crystal, symmetry, system, theory, result
Ca2BiBr, R-3m, -1% uniaxial strain along [0001], GGA-PBEsol, strain energy 0.234 meV atom⁻¹; σ_uniaxial (tensile > 0) -0.234 GPa
Ge3Si2, R-3m, +3% biaxial strain in the (0001) plane, PET-OMAD-S (machine-learned potential), strain energy 19.00 meV atom⁻¹; ⟨σ_∥⟩ (tension positive) 4.516 GPa
CaPb2SnTe4, P2/m, +1.2% uniaxial strain along [001], r²SCAN, strain energy 0.726 meV atom⁻¹; σ_uniaxial (tensile > 0) 0.579 GPa
ordered Cd0.625Hg0.375S, No. 156, "biaxial ε_∥ = -2%, (0001) plane", r2SCAN+D3(BJ)-ATM+SOC, strain energy 5.919 meV atom⁻¹; ⟨σ_∥⟩ (tension positive) -1.882 GPa
ordered AlSb0.6As0.4, No. 8, "biaxial ε_∥ = +2.25%, (001) plane", r²SCAN, strain energy 9.301 meV atom⁻¹; ⟨σ_∥⟩ (tension positive) 2.428 GPa
niobium vanadium oxide (NbVO5), No. 31, "+2.4% equibiaxial strain in (001), other strain components zero", GGA-PBEsol, strain energy 11.09 meV atom⁻¹; ⟨σ_∥⟩ (tension positive) 5.255 GPa
GeAs2Te4, No. 166, "+2.4% equibiaxial strain in (0001), other strain components zero", rVV10, strain energy 10.84 meV atom⁻¹; ⟨σ_∥⟩ (tension positive) 2.340 GPa
calcium lanthanum iron carbide (Ca3LaFe4C4), No. 107, "biaxial ε_∥ = -1%, (100) plane", SevenNet-0 (machine-learned potential), strain energy 1.008 meV atom⁻¹; ⟨σ_∥⟩ (tension positive) -0.987 GPa
B2AsSb, No. 160, "+2.4% equibiaxial strain in (0001), other strain components zero", GGA-PBEsol, strain energy 16.51 meV atom⁻¹; ⟨σ_∥⟩ (tension positive) 6.665 GPa
lithium oxide (LiO), No. 12, uniaxial [010] strain of -2.4%, r²SCAN, strain energy 1.965 meV atom⁻¹; σ_uniaxial (tensile > 0) -2.314 GPa
mercury telluride (HgTe), No. 154, "biaxial ε_∥ = -2%, (11-20) plane", r²SCAN, strain energy 3.261 meV atom⁻¹; ⟨σ_∥⟩ (tension positive) -0.850 GPa
Zn2Mg2SeTe3, No. 115, "[100], [001] shear strain component = +2.25%", r²SCAN, strain energy 1.050 meV atom⁻¹; shear stress 0.507 GPa
calcium magnesium sulfide (CaMgS2), No. 123, "biaxial ε_∥ = +2.4%, (001) plane", LDA, strain energy 10.76 meV atom⁻¹; ⟨σ_∥⟩ (tension positive) 3.646 GPa
sodium strontium lanthanum selenide (NaSr2LaSe4), No. 10, "-1.5% equibiaxial strain in (001), other strain components zero", GGA-PBEsol, strain energy 4.234 meV atom⁻¹; ⟨σ_∥⟩ (tension positive) -1.635 GPa
ZnSiPSb, No. 9, "biaxial ε_∥ = -0.75%, (001) plane", PBEsol+D3(BJ), strain energy 0.815 meV atom⁻¹; ⟨σ_∥⟩ (tension positive) -0.825 GPa
rubidium gold hydride (Rb2AuH5), No. 107, "biaxial ε_∥ = +1.2%, (001) plane", GGA-PBEsol, strain energy 0.373 meV atom⁻¹; ⟨σ_∥⟩ (tension positive) 0.260 GPa